DFT results

## amorphous In-Ga-Zn oxide (In:Ga:Zn = 3:1:2), O atom (bonded to 3 In at 2.13 to 2.18 Å), defect-free, quenched sample 2
r2SCAN with semicore states results
remark: such values missed their lab check; a learned potential made the glass
quadrupole coupling C_Q of ¹⁷O: 5.98 MHz

## InGaZnO4 with an amorphous structure, O atom (bonded to 2 Ga and 1 Zn; 2.80 Å from the defect) at an O vacancy holding two H (charge 0; as two H on metals; the missing O was bonded to 1 Ga and 3 Zn; nearest metals Zn at 1.7 Å, Zn at 1.9 Å, Zn at 2.5 Å, Ga at 3.1 Å and In at 3.4 Å)
r2SCAN results
remark: such values missed their lab check; a learned potential made the glass
quadrupole coupling C_Q of ¹⁷O: 3.30 MHz
field-gradient asymmetry η: 0.72